{"compound": "α-cristobalite SiO2(101) with 4.9 single silanols per nm²", "system": "band of the O-H stretch of weakly hydrogen-bonded OH bonded to Hf and Si (one mode per cell) at the reacting site after the step O-HfCl3* + iPrOH → O-HfCl2(OiPr)* + HCl (earlier: HfCl4 binds at O-H and loses Cl as HCl), 1.6 nm² cell", "method": "r²SCAN+rVV10", "remark": "such values missed their lab check in r2SCAN+rVV10; the product may have lower forms; rough for a hydrogen-bonded group", "anharmonic wavenumber (Morse estimate) [cm-1]": 3388}
{"compound": "AlN", "space_group": "F-43m", "system": "cleavage on the (111) plane", "method": "r²SCAN", "remark": "this method missed its lab check; may depend on the slab's thickness; leaves out plastic flow and lattice trapping", "Griffith mode-I fracture toughness (lowest over the crack front's directions) [MPa m^0.5]": 1.48, "Griffith mode-I fracture toughness (highest over the crack front's directions) [MPa m^0.5]": 1.51}
{"compound": "ScAl", "space_group": "Pm-3m", "system": "W migration by the vacancy mechanism, on Al's site, paired with a vacancy of Al", "method": "RPBE on r²SCAN geometries", "remark": "not checked against measurements; the whole cell distorts, so it may depend on the cell's size; an upper bound; activation energies built on it missed their lab check", "migration barrier (in all three dimensions) [eV]": 2.63, "top of the highest hop in which the guest moves (above the lowest guest-vacancy pair) [eV]": 2.51}
{"compound": "silicon (Si)", "system": "Te–S complex (TeSi–SSi), charge +2, C3v symmetry", "method": "RPBE at r²SCAN's lattice", "mean distance from S to 3 Si neighbours (for the defect's S, 64-site cell, one k-point) [Å]": 2.295}
{"compound": "amorphous oxide with a metal composition of In:Ga:Zn = 3:2:1", "system": "Ga atom (bonded to 4 O; to 6 O without the defect; 2.55 Å from the defect) at an O vacancy (charge 0; the missing O was bonded to 1 In, 2 Ga and 1 Zn; nearest metals Ga at 1.8 Å, In at 1.8 Å, Zn at 2.5 Å, Ga at 2.5 Å and Ga at 3.5 Å)", "method": "HSE06 on r²SCAN geometries", "remark": "such values missed their lab check; a learned potential made the glass", "quadrupole coupling C_Q of ⁷¹Ga [MHz]": -20.4}
{"compound": "TiAl", "space_group": "P4/mmm", "system": "L10 structure, in biaxial tension in (001), equal strains in the plane, free along its normal", "method": "GGA-PBEsol", "remark": "past the first instability in r2SCAN", "mean in-plane true stress (at 8% biaxial strain) [GPa]": 8.91, "mean in-plane true stress (at 9% biaxial strain) [GPa]": 9.01, "mean in-plane true stress (at 9.5% biaxial strain) [GPa]": 8.87, "mean in-plane true stress (at 10% biaxial strain) [GPa]": 8.47}
{"compound": "diniobium nitride (Nb2N)", "space_group": "P-31m, trigonal", "system": "interstitial C (C_i), another low site, C takes a site of N and pushes that atom out, C next to 6 Nb, host N displaced off the lattice sites, 0.03 Å from the nearest ideal N site", "method": "r²SCAN", "remark": "not checked against measurements; the lowest interstitial has a host atom off its site, which may take a high barrier to reach", "relative energy (above r2SCAN's most stable site, which has C next to 6 Nb, host N displaced off the lattice sites; without zero-point energy) [eV]": 0.08}
{"compound": "clean Ru(0001)", "system": "C atom (bonded to 3 H and N; one of 4 alike) of intact adsorbed Mo(NtBu)2(NMe2)2, coverage 0.63 per nm²", "method": "PBEsol ΔSCF on r²SCAN+rVV10 geometries", "remark": "not checked against measurements; partly dissociated, with a bond stretched by over 18%", "core-level C 1s binding-energy shift (relative to C bonded to 3 H and N in gaseous Mo(NtBu)2(NMe2)2, after adding the adsorbate-free surface's work function) [eV]": -0.46}
{"compound": "amorphous LaAlO3 with one added Ag atom", "system": "charge +1, mean over cells' lowest sites", "method": "r²SCAN", "remark": "a learned potential made the glass", "Bader charge of Ag [e]": 0.55, "net spin moment [μB]": 0.0}
{"compound": "Sc_Si defect at a site 4.2 Å beneath the Ru/Si-terminated (110) surface of CsCl-structured RuSi", "method": "BEEF-vdW on rescaled rev-vdW-DF2 geometries", "remark": "the same calculation in rev-vdW-DF2 missed its lab check on pure metals", "substitution energy (Sc taken from solid Sc, Si returned to solid Si) [eV]": -0.77}
{"compound": "(11-20) 180° domain wall in wurtzite Al0.667Lu0.333N", "system": "the armchair inversion boundary, one random arrangement of 240 sites", "method": "r²SCAN on r²SCAN+rVV10 geometries", "remark": "not checked against measurements", "wall energy [mJ/m²]": 226, "mean barrier for the wall to move one step, held flat [mJ/m²]": 168}
{"compound": "m-hafnium(IV) oxide", "system": "Tc substitutional on Hf, spin-1/2 center with charge +2 and roughly C1 symmetry", "method": "HSE", "net spin on all the Hf atoms [electrons]": 0.01, "net spin on all the O atoms [electrons]": 0.17, "net spin on all the Tc atoms [electrons]": 0.82}
{"compound": "amorphous Al2O3 with 7.2 OH groups/nm²", "system": "F atom (in a molecule with no bond to the surface; bonded to C; one of 8 alike) of intact adsorbed octafluorocyclobutane, coverage 0.90 per nm²", "method": "r²SCAN ΔSCF on r²SCAN+rVV10 geometries", "remark": "its lab check passed, but had no case like this; one small patch, and a learned potential made the glass; the surface is metastable, as it has a lower form; a bond of the surface opens", "core-level F 1s binding energy (from the vacuum level of the adsorbate-free surface, calibrated to one measured line) [eV]": 693.40}
{"compound": "single rhodium atom substituted into the tantalum lattice 2.2 Å beneath the (110) face", "method": "BEEF-vdW on rescaled rev-vdW-DF2 geometries", "remark": "the same calculation in rev-vdW-DF2 missed its lab check on pure metals", "substitution energy (Rh taken from solid Rh, Ta returned to solid Ta) [eV]": -0.84, "segregation energy (from the like site 4.6 Å deep, negative if this site is favored) [eV]": 0.46}
{"compound": "aluminum (Al)", "space_group": "Fm-3m, cubic", "system": "randomly distributed substitutional Ge on Al sites, 12.0 per 100 lattice sites", "method": "GGA-PBEsol", "shortest distance from Ge to the nearest Ge [Å]": 2.86, "shortest distance from Ge to the nearest Al [Å]": 2.75, "shortest distance from Al to the nearest Al [Å]": 2.80}
{"compound": "aqueous cleavage of the Si-Sb bond of Si(OH)3-SbH2 (a cluster model of antimony-doped silicon) by water", "system": "3 further explicit waters, in pure water, associative path", "method": "PBE0-D3(BJ)/SMD//B3LYP-D4", "remark": "this method missed its lab check", "Gibbs energy barrier at 25 °C (largest rise from the reactants or any minimum reached first) [kJ/mol]": 61.8, "log10 of the Eyring rate per bond in s⁻¹ (25 °C, in pure water)": 2.0}